We ran harmonic transition-state theory on optB88-vdW//rev-vdW-DF2 on Cl transfer to the surface (SiH$_2$Cl$_2$* → SiH$_2$Cl* + Cl*) on the Si-terminated NbSi$_2$(10$\bar{1}$2) slab with a preadsorbed Br layer of 6.5 atoms nm⁻² (slab cell with a surface area of 1.53 nm²) (remark: the same calculation in rev-vdW-DF2 missed its lab check on clean surfaces' barriers; the surface itself rearranges; the layer rearranges into a higher form than its reference, and a lower one may exist; only an estimate, as no saddle converged) and found that its log10(k$_{rev}$/s⁻¹) at 300 °C, per site at unit coverages is 4.8 and its decadic logarithm of the reactive sticking coefficient at 300 °C in the absence of blocking by the layer is -13.4.